Simulation summary

Crystal  Space group  System  Functional  Result
Ca7Tl3O2  Cmmm  (110) surface  r²SCAN+rVV10  work function 2.77 eV
CdAl4As4Se  Imm2  (100) surface  DFT (r2SCAN)  surface formation energy 0.75 J/m^2
cadmium phosphide CdP$_{4}$  P2$_{1}$/c  -  DFT (r2SCAN)  formation energy -0.14 eV/atom
V2RuC  P63/mmc  -  DFT (r2SCAN)  ρ$_{ph}$(300 K) along the best-conducting direction (r2SCAN, SOC-corrected where applicable) 32.00 micro-ohm cm